Computed values

## C4HfNb2Ta (P3m1)
BEEF-vdW results
volume: 13.7 Å³ per atom

## Nb2Mo4IrPt (Pmmm)
DFT (r2SCAN) results
electronic density of states near the Fermi level (within about 0.2 eV): 1.079 states/eV per atom

## NbRuSi (P-6m2), (10-10) in-plane biaxial strain of +2%
hybrid DFT (HSE06) results
electronic density of states near the Fermi level (within about 0.2 eV): 0.399 states/eV per atom
average Fermi velocity: 6.804 10⁵ m/s
strain energy per atom: 13.39 meV atom⁻¹
mean in-plane stress σ∥ (positive = tensile): 7.202 GPa

## Ag2ZnSnS4 (I-42m)
WC results
remark: without LO-TO splitting
highest optical phonon frequency at Γ: 332 cm^-1

## B2InP2Sb (P3m1)
PET-OMat-S (machine-learned potential) results
single-crystal elastic constant C44: 52.99 GPa
Poisson's ratio (Voigt–Reuss–Hill average): 0.240
theoretical Vickers hardness (Hv, empirical model): 8.014 GPa
longitudinal sound velocity vl (polycrystalline): 5.676 km s⁻¹
transverse acoustic velocity vT in polycrystalline form: 3.318 km s⁻¹
Debye temperature from elastic constants: 415.1 K

## MnCo3 (R-3m)
DFT (r2SCAN) results
volume: 11.7 Å³ per atom

## Sr4MgZnAl2In4 (P1)
DFT (r2SCAN) results
electronic density of states near the Fermi level (within about 0.4 eV): 0.374 states/eV per atom
maximum zone-centre vibrational frequency of the computational cell: 245.2 cm^-1
ΔH_mix relative to Sr2MgAlIn2 (Cm) and Sr2ZnAlIn2 (Cm): 3.151 meV atom⁻¹

## Sc2SiAl (Pmma), on the lattice of Sc2GaAl
MS2 results
calculated band gap Eg: 0.00 eV

## Ge4MoV (C2/m)
DFT-PBEsol results
volume: 14.6 Å³ per atom

## LiYRhSb (F-43m)
DFT-PBEsol results
calculated smallest valence-to-conduction band gap at the same k-point: 1.176 eV

## ordered Cs1.5Rb0.5Te (P-4m2), (001) in-plane biaxial strain of +1.5%
DFT (LDA) results
strain energy per atom: 1.410 meV atom⁻¹
mean in-plane stress σ∥ (positive = tensile): 0.300 GPa

## HfScZn4 (P4/mmm)
DFT-PBEsol results
remark: doubtful
Drude plasma energy ħω_p along the c axis: 4.665 eV
ρλ product along [001]: 13.05 10⁻¹⁶ Ω m²